* Fe3Co4Ga2 [P-3m1]: DFT-LDA D(E) averaged from about 0.2 eV below to about 0.2 eV above EF 0.612 states/eV per atom, spin polarization near EF -32.91 %, maximum site-projected spin moment 2.631 Bohr magnetons